Calculated properties

bare W(110) versus amorphous Si3N4 with 4.3 NH2 and 4.3 NH per nm², initial uptake of MoOF4 after the inhibitor acetic acid (100 Pa; a full layer wherever it stays), precursor pressure of 10 Pa; transition-state theory on r²SCAN+rVV10 (no better than guessing on published processes) (remark: this method missed its lab check on sticking probabilities; first steps on ideal surfaces, not a film's selectivity; one patch of a glass that a learned potential made; the limits are for a further step that takes 1 s or no time; the slab has a lower form; this approach missed its lab check on selectivity; uptake on Si3N4 is rough; uptake on W(110) is rough); log10 uptake-rate ratio, W(110) over Si3N4, at 250 °C (lower bound): -7.6; upper bound of log_10(r_W(110)/r_Si3N4), r = uptake rate, at 250 °C: 3.9